Simulation summary

[r²SCAN+rVV10] cubic ScNiSb(100) covered by cubic RbF(100): interfacial work of separation = 0.559 J/m², smallest cross-interface atomic separation = 2.00 Å, interfacial dipole shift = -2.51 eV
[r²SCAN+rVV10] orthorhombic TiSi(210) covered by monoclinic NbSe3(001): interfacial work of separation = 1.04 J/m², smallest cross-interface atomic separation = 2.42 Å, V_CPD = 0.702 eV
[r²SCAN+rVV10] P-3m1 MgAl2C2(10-11) on I-42d CuInS2(101): interfacial work of separation = 0.936 J/m², smallest cross-interface atomic separation = 1.95 Å, interfacial dipole shift = -0.900 eV
[r²SCAN+rVV10] P6/mmm SrAg5(10-10) on Cmcm InBr(010) (remark: this method failed a lab check: work of separation): interfacial work of separation = 0.764 J/m²